Relaxed structures from a DFT study of interstitial H in amorphous In-Sn-Zn oxide (In:Sn:Zn = 4:1:1)

They can include metastable forms and reference structures, such as a clean host or a free molecule. Learned potentials proposed many of the starting structures, and made any amorphous part.

A periodic cell (HIn40O90Sn10Zn10, charge +1), relaxed in r2SCAN:
151
Lattice="12.4698 0 0 0 12.4698 0 0 0 12.4698" pbc="T T T"
In 8.723 2.22 0.029
O 1.742 7.196 0.065
O 3.481 0.855 0.203
O 12.206 9.112 0.325
In 5.67 1.188 0.434
O 7.571 6.687 0.352
In 3.698 6.143 0.527
O 5.185 4.602 0.839
In 10.214 5.599 0.751
O 12.122 4.677 0.851
O 9.497 11.165 0.926
Zn 1.756 0.055 1.071
Sn 7.362 11.11 1.298
O 7.601 0.657 1.355
O 10.312 2.165 1.439
In 12.424 2.717 1.403
In 10.375 9.168 1.357
O 6.53 9.251 1.372
O 5.282 11.565 1.358
O 2.195 2.969 1.611
O 7.697 3.518 1.571
Sn 4.503 9.57 1.563
O 2.447 9.314 1.815
O 4.761 7.481 1.928
O 0.044 0.616 2.049
O 11.247 7.237 2.029
In 0.858 7.574 1.96
In 10.476 0.05 2.237
Sn 6.985 7.466 2.201
O 5.382 1.85 2.436
O 2.352 5.98 2.46
Sn 5.993 3.856 2.648
O 8.883 8.094 2.574
O 9.656 5.188 2.682
Zn 4.307 0.165 2.87
O 2.473 12.173 2.854
In 9.189 3.191 3.124
O 10.651 10.496 3.108
Sn 2.361 3.952 3.308
O 6.607 5.777 3.264
O 7.451 11.135 3.39
O 0.456 3.131 3.53
O 4.381 10.109 3.512
O 4.291 4.417 3.558
In 7.137 0.892 3.707
O 9.374 0.968 3.728
O 0.657 8.616 3.75
In 4.051 6.587 3.769
Sn 10.14 6.814 3.759
In 2.328 10.095 3.88
In 0.999 0.909 3.952
O 7.205 3.079 4.198
O 6.627 8.259 4.191
In 8.965 10.209 4.529
O 5.284 0.052 4.613
O 2.701 2.074 4.711
O 11.756 6.107 4.807
In 11.807 9.914 4.842
O 0.885 11.301 4.841
O 10.306 3.266 4.888
Zn 12.015 4.157 4.949
O 2.993 8.093 4.923
In 5.89 10.162 4.892
O 2.027 4.986 5.038
O 10.074 8.466 5.005
O 9.016 6.078 5.327
In 6.959 6.452 5.35
In 1.1 7.071 5.251
O 12.293 1.214 5.745
O 4.861 6.261 5.665
O 7.74 0.954 5.756
In 10.076 1.247 5.821
O 10.398 11.233 5.788
Sn 4.124 0.975 6.016
Zn 9.456 4.457 6.236
O 7.6 10.445 6.185
O 3.067 11.625 6.279
O 4.939 2.788 6.425
In 1.989 3.341 6.426
O 12.294 8.528 6.392
In 7.046 2.83 6.533
In 1.071 12.385 6.822
O 0.115 4.139 6.944
Zn 4.655 4.728 6.913
In 3.924 7.74 6.918
In 10.482 7.505 6.991
O 5.345 9.477 6.954
O 6.796 4.861 7.08
O 9.085 2.863 7.172
O 7.415 7.387 7.201
O 2.521 1.52 7.27
O 1.868 6.988 7.255
In 7.349 12.334 7.417
H 11.24 4.922 7.465
O 5.226 12.441 7.514
O 10.441 5.471 7.726
O 9.617 0.307 7.809
Sn 7.399 9.213 7.923
O 0.182 10.898 7.945
In 10.479 10.899 7.914
O 9.488 9.047 7.995
O 2.919 9.231 8.014
Sn 4.024 10.865 7.973
O 2.881 4.446 8.089
In 0.925 8.8 8.165
In 0.955 5.519 8.288
O 4.8 6.382 8.355
O 7.033 1.746 8.582
Sn 6.815 6.159 8.753
O 11.921 7.418 8.905
O 7.747 10.94 8.93
In 9.052 1.853 9.104
O 0.665 0.997 9.166
Zn 2.742 1.464 9.176
O 2.799 11.94 9.324
O 10.447 3.171 9.735
O 6.745 8.189 9.68
O 4.888 10.3 9.723
O 8.531 6.323 9.805
In 4.014 5.029 9.915
Zn 5.784 2.135 9.998
O 0.207 4.639 9.968
In 10.226 5.202 9.994
In 0.627 11.511 10.009
In 12.3 2.549 10.149
O 6.14 4.748 10.086
O 11.01 10.79 10.063
O 3.848 2.69 10.182
O 0.941 9.35 10.247
Zn 6.443 11.321 10.29
Zn 4.886 8.509 10.502
In 11.435 8.525 10.76
O 5.462 0.348 10.927
O 9.278 0.838 10.986
O 4.346 6.819 11.127
Zn 8.089 7.777 11.186
In 9.359 11.189 11.231
In 3.736 11.669 11.241
O 11.147 6.468 11.463
O 2.653 4.762 11.614
O 6.751 2.584 11.693
O 9.579 8.927 11.71
In 0.669 5.56 11.785
O 7.422 10.774 11.797
O 0.741 2.172 11.931
O 9.145 4.348 11.864
O 1.63 11.474 11.909
In 2.804 2.734 12.104
In 6.977 4.731 12.097
O 3.938 9.658 12.074
In 1.764 9.348 12.201

A periodic cell (HIn40O90Sn10Zn10, charge +1), relaxed in HSE06:
151
Lattice="12.4698 0 0 0 12.4698 0 0 0 12.4698" pbc="T T T"
In 8.714 2.245 0.051
O 1.736 7.199 0.075
O 3.48 0.866 0.193
O 7.493 6.714 0.333
O 12.198 9.125 0.347
In 5.671 1.178 0.442
In 3.707 6.153 0.523
In 10.279 5.577 0.75
O 5.184 4.616 0.846
O 12.17 4.67 0.825
O 9.505 11.181 0.96
Zn 1.752 0.056 1.065
Sn 7.359 11.117 1.323
O 7.591 0.657 1.374
In 12.419 2.714 1.408
In 10.363 9.16 1.382
O 6.525 9.265 1.388
O 5.285 11.562 1.39
O 10.305 2.174 1.456
O 2.198 2.983 1.595
O 7.692 3.535 1.579
Sn 4.5 9.577 1.57
O 2.445 9.312 1.811
O 4.747 7.493 1.93
O 11.251 7.234 2.035
In 0.85 7.579 1.959
O 0.029 0.62 2.058
Sn 6.974 7.469 2.192
In 10.472 0.051 2.27
O 5.382 1.862 2.426
O 2.356 5.991 2.449
Sn 5.985 3.858 2.645
O 8.883 8.042 2.566
O 9.714 5.162 2.664
O 2.469 12.157 2.838
Zn 4.291 0.203 2.872
In 9.179 3.202 3.137
O 10.634 10.479 3.13
O 6.576 5.787 3.249
Sn 2.347 4.01 3.251
O 7.479 11.13 3.397
O 0.495 3.12 3.52
O 4.277 4.417 3.543
O 4.36 10.057 3.527
In 7.139 0.889 3.721
O 9.374 0.972 3.744
In 4.063 6.586 3.77
Sn 10.136 6.79 3.764
O 0.665 8.602 3.751
In 1.014 0.887 3.936
In 2.317 10.071 3.862
O 7.204 3.069 4.181
O 6.621 8.261 4.176
O 5.289 0.03 4.603
In 8.97 10.201 4.571
O 2.73 1.982 4.706
O 11.774 6.085 4.767
In 11.806 9.893 4.84
O 0.893 11.267 4.822
O 10.314 3.257 4.891
Zn 12.03 4.141 4.928
O 2.97 8.033 4.946
In 5.883 10.157 4.875
O 2.035 4.96 5.022
O 10.07 8.433 5.023
O 8.966 6.018 5.252
In 6.955 6.473 5.338
In 1.082 7.06 5.272
O 12.296 1.158 5.713
O 4.871 6.264 5.664
O 7.739 0.963 5.766
In 10.08 1.262 5.823
O 10.409 11.199 5.807
Sn 4.134 0.927 6.017
Zn 9.491 4.478 6.243
O 7.559 10.453 6.163
In 2.032 3.256 6.33
O 3.075 11.59 6.282
O 4.959 2.734 6.387
O 12.325 8.527 6.386
In 7.051 2.833 6.537
In 1.081 12.334 6.779
O 0.175 4.05 6.907
Zn 4.689 4.701 6.885
In 3.903 7.718 6.925
O 5.325 9.459 6.955
O 6.775 4.854 7.103
In 10.503 7.601 7.072
O 9.076 2.886 7.172
O 7.401 7.393 7.193
O 2.514 1.47 7.255
O 1.811 6.954 7.318
H 11.301 5.008 7.435
In 7.329 12.348 7.415
O 5.212 12.411 7.514
O 10.504 5.533 7.692
O 9.623 0.332 7.803
O 9.418 9.131 7.946
Sn 7.353 9.227 7.898
In 10.474 10.93 7.937
O 2.988 4.35 8.027
O 2.887 9.215 7.985
Sn 4.007 10.84 7.978
O 0.172 10.918 7.961
In 1.122 5.324 8.231
In 0.898 8.789 8.204
O 4.788 6.391 8.372
O 7.046 1.745 8.591
Sn 6.81 6.18 8.745
O 11.726 7.659 8.928
O 7.674 10.95 8.898
In 9.062 1.877 9.096
O 0.676 1.028 9.236
Zn 2.73 1.463 9.162
O 2.8 11.929 9.326
O 10.45 3.221 9.714
O 6.74 8.195 9.663
O 4.856 10.283 9.727
O 8.539 6.346 9.77
O 0.256 4.662 9.931
In 4.061 5.02 9.93
Zn 5.79 2.091 10.02
In 10.225 5.244 9.983
In 0.632 11.526 10.01
O 6.165 4.796 10.109
O 10.996 10.851 10.09
In 12.277 2.572 10.172
O 3.851 2.682 10.188
O 0.941 9.371 10.272
Zn 6.428 11.269 10.315
Zn 4.876 8.493 10.493
In 11.408 8.581 10.802
O 5.462 0.32 10.954
O 9.295 0.897 10.996
O 4.316 6.819 11.126
Zn 8.089 7.783 11.186
In 3.721 11.673 11.24
In 9.383 11.258 11.288
O 11.177 6.46 11.451
O 2.669 4.762 11.596
O 6.742 2.587 11.714
In 0.695 5.572 11.76
O 9.569 8.941 11.755
O 7.455 10.824 11.822
O 0.725 2.206 11.94
O 9.147 4.378 11.879
O 1.626 11.478 11.908
In 2.792 2.735 12.093
In 6.978 4.74 12.12
O 3.929 9.681 12.095
In 1.757 9.356 12.212

A periodic cell (HIn40O90Sn10Zn10, charge -1), relaxed in r2SCAN:
151
Lattice="12.4698 0 0 0 12.4698 0 0 0 12.4698" pbc="T T T"
In 8.634 2.294 0.016
O 3.557 0.895 0.188
O 7.429 6.763 0.277
In 5.669 1.227 0.435
In 3.651 6.134 0.533
O 12.274 9.029 0.471
O 12.247 4.605 0.656
In 10.305 5.407 0.717
O 5.194 4.644 0.912
O 9.55 11.174 0.874
Zn 1.773 0.165 0.999
Sn 7.382 11.113 1.179
O 7.586 0.651 1.273
O 5.273 11.526 1.304
O 10.332 2.176 1.367
In 0.015 2.692 1.373
In 10.366 9.14 1.371
O 6.538 9.26 1.363
Sn 4.504 9.536 1.548
O 2.288 2.962 1.601
O 7.719 3.439 1.646
O 2.447 9.197 1.82
O 11.223 7.106 1.948
In 0.826 7.48 1.91
O 4.779 7.47 2.011
In 10.514 0.041 2.146
O 0.064 0.596 2.075
Sn 6.97 7.459 2.157
O 2.36 5.948 2.392
O 5.422 1.822 2.496
O 8.9 7.985 2.51
Sn 6.038 3.87 2.673
O 9.778 5.028 2.679
Zn 4.322 0.124 2.833
O 2.491 12.129 2.805
O 10.599 10.455 3.1
In 9.204 3.114 3.194
Sn 2.423 3.85 3.33
O 6.746 5.789 3.278
O 7.445 11.18 3.286
O 0.472 3.082 3.48
O 4.339 10.045 3.505
O 9.389 0.939 3.638
O 4.346 4.428 3.598
In 7.132 0.89 3.709
Sn 10.162 6.703 3.697
In 3.895 6.572 3.796
O 0.542 8.502 3.758
In 2.26 9.997 3.837
In 1.054 0.793 3.961
O 7.239 3.105 4.234
O 6.856 8.385 4.205
In 8.821 10.041 4.393
O 5.297 12.455 4.614
O 2.716 2.072 4.652
O 11.77 5.959 4.689
O 0.858 11.18 4.818
Zn 12 3.992 4.89
O 10.06 8.411 4.884
In 11.742 9.858 4.882
In 5.815 10.181 4.895
O 2.129 5.022 4.971
O 2.865 8.09 4.96
O 10.23 3.13 5.09
In 6.995 6.486 5.316
In 0.972 7.027 5.31
O 9.103 6.014 5.389
O 4.869 6.39 5.624
In 10.149 0.995 5.685
O 12.302 1.075 5.679
O 10.273 11.176 5.735
O 7.876 1.071 5.76
Sn 4.123 0.979 5.982
O 7.536 10.501 6.11
O 5.089 2.726 6.217
O 2.972 11.665 6.321
In 7.176 2.976 6.543
In 2.097 3.475 6.486
Zn 9.941 4.482 6.517
Zn 4.713 4.653 6.632
O 12.059 8.443 6.587
O 0.137 3.97 6.776
In 10.055 7.485 6.839
In 3.749 7.684 6.947
O 5.262 9.476 6.932
O 6.637 4.997 7.006
In 1.044 12.463 6.992
O 2.608 1.61 7.221
O 7.508 7.443 7.15
O 1.688 6.844 7.271
In 7.249 12.416 7.327
O 5.165 12.415 7.469
O 9.71 0.453 7.748
O 8.885 3.451 7.686
O 3.249 4.521 7.895
O 10.666 5.771 7.913
O 9.391 9.095 7.935
Sn 7.306 9.293 7.873
In 10.366 10.938 7.87
O 2.789 9.233 8.024
O 0.036 10.932 8.044
Sn 3.959 10.852 7.985
In 0.332 5.469 8.211
In 0.822 8.732 8.294
O 6.96 1.759 8.488
O 4.781 6.795 8.544
Sn 6.75 6.245 8.7
O 7.684 11.041 8.79
O 0.778 1.063 8.994
Zn 2.74 1.518 9.148
In 8.98 1.882 9.105
O 2.814 11.952 9.35
O 0.25 7.107 9.596
O 6.81 8.299 9.643
O 4.903 10.282 9.701
In 3.976 5.091 9.808
O 8.409 6.338 9.82
H 10.312 10.557 9.771
O 0.434 4.192 9.858
In 9.949 5.031 9.917
Zn 5.784 2.111 9.982
O 6.085 4.768 9.951
O 3.869 2.686 10.14
O 10.374 3.04 10.058
In 0.616 11.673 10.119
O 0.635 9.557 10.321
Zn 6.543 11.28 10.314
In 12.165 2.168 10.365
Zn 4.895 8.417 10.368
O 5.54 0.305 10.938
O 8.68 0.883 10.929
O 11.427 0.117 10.963
In 11.543 8.242 11.016
O 4.475 6.773 11.211
Zn 8.102 7.886 11.179
In 9.598 11.487 11.205
In 3.813 11.643 11.247
In 0.684 5.512 11.443
O 11.022 6.214 11.366
O 2.715 4.779 11.558
O 6.59 2.708 11.713
O 7.634 10.654 11.713
O 9.713 8.82 11.767
O 8.958 4.381 11.891
O 0.914 1.971 12.022
In 6.824 4.85 11.993
O 1.782 11.43 11.952
In 2.864 2.769 12.057
O 3.947 9.589 12.062
In 1.78 9.33 12.188
O 1.68 7.158 12.434

A periodic cell (HIn40O90Sn10Zn10, charge -1), relaxed in HSE06:
151
Lattice="12.4698 0 0 0 12.4698 0 0 0 12.4698" pbc="T T T"
In 8.639 2.284 0.049
O 3.545 0.852 0.215
O 7.43 6.729 0.312
In 5.676 1.171 0.448
O 12.281 9.066 0.451
In 3.668 6.127 0.597
In 10.317 5.476 0.756
O 12.218 4.607 0.859
O 5.231 4.654 0.93
O 9.586 11.204 0.864
Zn 1.779 0.03 1.051
Sn 7.41 11.097 1.19
O 7.604 0.638 1.277
O 6.562 9.249 1.342
O 10.344 2.161 1.386
In 0.047 2.662 1.433
In 10.382 9.147 1.377
O 5.316 11.519 1.359
O 2.304 2.97 1.613
O 7.736 3.468 1.617
Sn 4.534 9.53 1.551
O 2.477 9.154 1.778
In 0.849 7.468 1.905
O 11.243 7.146 1.973
O 4.814 7.468 2.026
O 0.07 0.563 2.063
In 10.502 0.05 2.191
Sn 6.977 7.454 2.184
O 2.398 6.024 2.394
O 5.447 1.819 2.483
O 8.903 7.979 2.505
Sn 6.065 3.866 2.666
O 9.703 5.101 2.667
O 2.487 12 2.784
Zn 4.279 0.161 2.881
In 9.238 3.135 3.143
O 10.607 10.471 3.086
O 6.723 5.773 3.297
O 7.484 11.156 3.28
Sn 2.532 3.589 3.446
O 0.56 2.937 3.541
O 4.332 9.962 3.517
O 4.364 4.381 3.59
In 7.134 0.854 3.682
O 9.384 0.961 3.672
Sn 10.156 6.738 3.703
O 0.578 8.528 3.728
In 3.911 6.517 3.803
In 2.259 9.958 3.776
In 1.026 0.689 3.981
O 7.273 3.076 4.191
O 6.803 8.34 4.194
O 2.86 1.779 4.458
In 8.875 10.133 4.457
O 5.275 12.413 4.623
O 11.798 5.997 4.666
In 11.754 9.883 4.835
O 0.897 11.148 4.802
O 10.363 3.215 4.906
Zn 12.138 4.039 4.868
O 10.046 8.433 4.882
In 5.825 10.157 4.873
O 2.133 4.831 4.997
O 2.862 7.995 4.988
In 7 6.495 5.323
In 0.955 7.079 5.327
O 9.095 6.058 5.374
O 7.787 0.967 5.713
O 12.239 1.035 5.69
O 4.881 6.332 5.654
O 10.3 11.17 5.728
In 10.068 1.2 5.772
Sn 4.094 0.982 5.97
O 7.512 10.476 6.105
O 5.088 2.716 6.169
In 7.153 2.911 6.438
Zn 9.906 4.474 6.399
O 2.894 11.761 6.415
O 12.096 8.489 6.473
Zn 4.809 4.617 6.677
In 2.049 3.704 6.773
O 0.075 4.085 6.84
In 10.103 7.516 6.856
O 5.233 9.497 6.923
In 0.996 0.095 7.042
In 3.74 7.65 6.962
O 6.748 4.938 7.081
O 2.584 1.761 7.156
O 9.09 2.95 7.182
O 7.442 7.439 7.168
O 1.635 6.798 7.314
In 7.206 12.414 7.345
O 5.122 12.442 7.482
O 9.632 0.366 7.761
In 10.348 10.918 7.834
O 10.448 5.699 7.856
O 9.35 9.112 7.888
O 2.754 9.239 7.942
Sn 7.273 9.29 7.855
O 3.411 4.573 8.004
Sn 3.929 10.855 7.971
O 0.006 10.978 8.074
In 0.1 5.639 8.246
In 0.769 8.863 8.222
O 6.972 1.814 8.486
O 4.806 6.865 8.585
Sn 6.765 6.265 8.733
O 7.594 11.024 8.777
O 0.804 1.106 8.995
In 8.99 1.891 9.034
Zn 2.788 1.51 9.096
O 11.998 7.478 9.149
O 2.803 11.961 9.352
O 6.827 8.314 9.66
O 4.842 10.263 9.687
O 10.417 3.142 9.767
H 10.274 10.552 9.819
O 0.417 4.385 9.861
In 4.005 5.151 9.91
O 8.408 6.332 9.867
Zn 5.793 2.072 10.011
O 6.093 4.847 10.034
In 10.005 5.121 10.014
In 0.628 11.665 10.125
O 3.876 2.636 10.174
In 12.129 2.21 10.302
Zn 4.881 8.389 10.309
O 0.743 9.523 10.32
Zn 6.501 11.18 10.34
O 11.465 0.172 10.91
O 8.785 0.984 10.909
O 5.543 0.261 10.963
In 11.539 8.282 11.012
O 4.358 6.826 11.244
Zn 8.091 7.872 11.223
In 3.792 11.641 11.24
In 9.62 11.57 11.21
O 11.173 6.206 11.414
O 2.77 4.73 11.637
O 6.6 2.679 11.741
In 0.727 5.323 11.664
O 7.68 10.719 11.722
O 9.714 8.729 11.841
O 9.05 4.368 11.897
O 1.765 11.427 11.94
O 0.844 2.226 11.962
In 6.881 4.814 12.05
In 2.881 2.712 12.078
O 3.956 9.639 12.085
In 1.802 9.305 12.184
O 1.616 7.118 12.397

A periodic cell (HIn40O90Sn10Zn10, charge -1), relaxed in r2SCAN:
151
Lattice="12.4698 0 0 0 12.4698 0 0 0 12.4698" pbc="T T T"
In 8.7 2.216 0.067
O 12.042 9.384 0.128
O 3.471 0.832 0.189
O 1.599 7.148 0.254
In 5.643 1.197 0.422
O 7.533 6.696 0.43
In 3.694 6.124 0.595
In 10.213 5.61 0.716
O 5.245 4.624 0.903
O 9.474 11.209 0.893
O 12.251 4.858 0.988
Zn 1.802 12.462 1.094
O 7.584 0.667 1.335
In 10.362 9.226 1.317
Sn 7.359 11.121 1.293
O 10.373 2.219 1.417
In 0.012 2.771 1.399
O 6.53 9.253 1.394
O 5.283 11.567 1.372
O 2.273 2.915 1.624
O 7.752 3.466 1.623
Sn 4.507 9.577 1.556
O 11.102 7.289 1.837
O 2.506 9.477 1.795
O 0.077 0.611 2.001
O 4.763 7.476 2.028
In 10.511 0.073 2.192
In 0.652 6.845 2.195
Sn 6.978 7.484 2.269
O 5.411 1.85 2.456
O 2.488 5.774 2.474
O 9.604 5.211 2.639
O 8.866 8.176 2.62
Sn 6.074 3.858 2.673
Zn 4.339 0.164 2.894
O 2.517 12.184 2.867
O 10.648 10.522 3.066
In 9.253 3.209 3.161
O 6.674 5.785 3.342
Sn 2.504 3.757 3.399
O 7.484 11.154 3.371
O 0.529 3.027 3.504
O 0.654 8.512 3.631
O 4.396 10.025 3.556
In 7.18 0.895 3.713
O 9.423 1.008 3.688
O 4.406 4.347 3.684
Sn 10.151 6.806 3.698
In 4.037 6.509 3.843
In 2.319 9.974 3.841
In 1.03 0.856 3.938
O 12.074 6.011 4.041
O 7.286 3.079 4.229
O 6.77 8.298 4.28
In 8.938 10.108 4.485
O 5.34 0.008 4.619
O 2.763 2.029 4.71
In 11.833 9.926 4.747
O 0.95 11.252 4.808
O 10.393 3.305 4.909
Zn 12.149 4.142 4.873
In 5.884 10.176 4.932
O 2.061 4.913 5.038
O 2.933 7.986 4.967
O 10.155 8.43 4.954
In 0.983 7.103 5.337
O 9.181 6.04 5.376
In 7.076 6.447 5.406
O 12.291 1.096 5.707
O 4.946 6.285 5.713
O 10.377 11.196 5.728
O 7.842 0.941 5.752
In 10.126 1.212 5.801
Sn 4.168 0.959 6.013
O 7.604 10.459 6.183
O 5.135 2.677 6.293
H 11.74 6.338 6.331
O 3.098 11.639 6.285
O 12.337 8.694 6.362
In 7.213 2.854 6.523
Zn 9.877 4.461 6.463
In 2.063 3.467 6.603
Zn 4.801 4.581 6.722
In 1.121 12.378 6.828
O 0.08 3.924 6.87
In 10.339 7.532 6.997
In 3.803 7.621 6.958
O 5.356 9.447 6.974
O 6.792 4.87 7.112
O 9.207 2.841 7.207
O 2.567 1.544 7.267
O 7.499 7.364 7.279
O 1.704 6.851 7.371
In 7.379 12.358 7.423
O 5.257 12.413 7.521
O 9.665 0.286 7.81
In 10.527 10.881 7.85
O 3.319 4.426 7.935
O 2.887 9.231 7.908
Sn 7.345 9.242 7.933
O 10.268 5.58 8.031
O 9.424 9.113 7.963
Sn 4.039 10.831 7.963
O 0.208 10.931 7.975
In 0.041 5.667 8.054
In 0.919 8.801 8.179
O 7.094 1.778 8.594
O 4.761 6.702 8.571
Sn 6.701 6.176 8.786
O 11.75 7.629 8.873
O 7.724 10.974 8.948
In 9.133 1.819 9.128
O 0.697 0.974 9.195
Zn 2.78 1.39 9.181
O 2.799 11.888 9.31
O 6.764 8.265 9.701
O 4.874 10.276 9.718
O 10.493 3.163 9.85
O 0.542 4.676 9.797
In 3.883 5.084 9.856
Zn 5.785 2.247 9.978
In 12.432 2.67 9.989
O 5.968 4.634 10
O 10.981 10.787 10.025
In 0.623 11.466 10.046
In 9.947 5.152 10.058
O 3.788 2.663 10.185
O 8.16 6.152 10.159
O 0.993 9.305 10.272
Zn 6.407 11.356 10.283
Zn 4.845 8.458 10.466
In 11.371 8.573 10.739
O 5.423 0.378 10.906
O 9.214 0.824 11.01
O 4.402 6.784 11.232
In 9.316 11.172 11.189
In 3.724 11.606 11.245
Zn 7.942 7.857 11.286
O 11.131 6.381 11.359
O 6.729 2.627 11.713
O 2.683 4.782 11.658
In 0.679 5.544 11.684
O 9.495 8.924 11.689
O 7.376 10.77 11.795
O 0.711 2.416 11.887
O 9.105 4.322 11.927
O 1.635 11.449 11.922
In 6.918 4.8 12.003
In 2.807 2.729 12.092
O 3.924 9.603 12.061
In 1.649 9.28 12.344

A periodic cell (HIn40O90Sn10Zn10, charge -1), relaxed in HSE06:
151
Lattice="12.4698 0 0 0 12.4698 0 0 0 12.4698" pbc="T T T"
In 8.692 2.219 0.078
O 12.059 9.368 0.137
O 3.481 0.826 0.177
O 1.586 7.133 0.263
In 5.651 1.164 0.435
O 7.452 6.711 0.397
In 3.689 6.111 0.616
In 10.271 5.575 0.721
O 5.25 4.63 0.918
O 9.486 11.203 0.92
O 12.264 4.811 0.963
Zn 1.783 12.465 1.06
O 7.59 0.653 1.334
In 10.379 9.207 1.329
Sn 7.361 11.114 1.307
O 10.37 2.211 1.424
In 0.024 2.751 1.415
O 6.528 9.256 1.416
O 5.299 11.558 1.406
O 2.287 2.909 1.619
O 7.757 3.466 1.629
Sn 4.511 9.575 1.56
O 11.137 7.27 1.847
O 2.519 9.393 1.781
O 0.062 0.598 2.007
O 4.767 7.463 2.035
In 10.5 0.075 2.211
In 0.684 6.867 2.216
Sn 6.971 7.471 2.254
O 5.429 1.85 2.449
O 2.485 5.759 2.492
O 9.662 5.185 2.636
O 8.877 8.101 2.573
Sn 6.084 3.855 2.673
O 2.503 12.104 2.81
Zn 4.3 0.206 2.91
O 10.644 10.517 3.073
In 9.255 3.205 3.17
O 6.697 5.776 3.334
Sn 2.541 3.677 3.418
O 7.506 11.152 3.374
O 0.56 2.981 3.506
O 0.65 8.533 3.638
O 4.377 9.982 3.564
In 7.171 0.89 3.726
O 9.417 1.01 3.701
O 4.417 4.339 3.667
Sn 10.156 6.796 3.691
In 4.022 6.489 3.84
In 2.302 9.975 3.788
In 1.046 0.809 3.921
O 12.098 6.028 4.059
O 7.29 3.068 4.222
O 6.778 8.294 4.256
In 8.955 10.137 4.512
O 5.334 -0.001 4.618
O 2.851 1.881 4.565
In 11.832 9.941 4.751
O 0.964 11.24 4.8
O 10.409 3.311 4.907
Zn 12.187 4.128 4.857
O 10.152 8.432 4.925
In 5.888 10.164 4.903
O 2.905 7.927 4.971
O 2.084 4.793 5.052
O 9.172 6.048 5.359
In 7.075 6.465 5.389
In 0.944 7.147 5.358
O 12.281 1.073 5.679
O 4.949 6.289 5.704
O 10.384 11.191 5.739
O 7.831 0.953 5.761
In 10.121 1.237 5.804
Sn 4.155 0.976 5.991
O 7.588 10.464 6.16
O 5.136 2.68 6.29
H 11.697 6.374 6.327
O 3.066 11.697 6.319
O 12.323 8.726 6.374
In 7.209 2.864 6.529
Zn 9.898 4.472 6.469
In 2.038 3.573 6.736
Zn 4.822 4.587 6.728
In 1.103 12.404 6.823
O 0.056 3.989 6.889
In 3.794 7.619 6.947
In 10.325 7.552 6.983
O 5.345 9.476 6.953
O 6.794 4.882 7.135
O 2.54 1.622 7.216
O 9.195 2.85 7.198
O 7.476 7.386 7.257
O 1.667 6.848 7.37
In 7.341 12.371 7.413
O 5.229 12.432 7.51
O 9.667 0.297 7.801
O 2.869 9.245 7.85
O 9.41 9.134 7.923
Sn 7.332 9.256 7.903
Sn 4.025 10.843 7.944
In 10.518 10.894 7.859
O 3.367 4.48 7.989
O 10.269 5.603 8.043
O 0.196 10.963 7.977
In 12.468 5.71 8.098
In 0.912 8.823 8.18
O 7.099 1.775 8.601
O 4.775 6.766 8.58
Sn 6.714 6.215 8.784
O 11.747 7.665 8.886
O 7.677 10.98 8.904
Zn 2.769 1.4 9.142
In 9.132 1.813 9.12
O 0.695 1.003 9.212
O 2.799 11.902 9.298
O 6.771 8.294 9.685
O 4.833 10.266 9.697
O 10.477 3.168 9.839
O 0.526 4.668 9.809
In 3.913 5.133 9.896
Zn 5.778 2.146 10.006
In 12.404 2.669 10.038
O 10.978 10.809 10.035
In 0.624 11.479 10.036
O 5.987 4.744 10.056
In 9.94 5.156 10.067
O 8.211 6.214 10.098
O 3.802 2.625 10.189
O 0.993 9.318 10.266
Zn 6.404 11.254 10.31
Zn 4.827 8.436 10.409
In 11.381 8.575 10.757
O 5.452 0.315 10.938
O 9.227 0.843 11.018
O 4.28 6.825 11.236
In 9.357 11.201 11.24
In 3.714 11.61 11.229
Zn 7.963 7.861 11.279
O 11.148 6.362 11.361
O 6.715 2.615 11.727
O 2.694 4.759 11.666
In 0.698 5.535 11.691
O 9.522 8.924 11.705
O 7.425 10.767 11.814
O 0.717 2.379 11.904
O 9.093 4.342 11.935
O 1.631 11.44 11.897
In 6.915 4.789 12.035
In 2.809 2.714 12.085
O 3.929 9.644 12.075
In 1.664 9.27 12.332
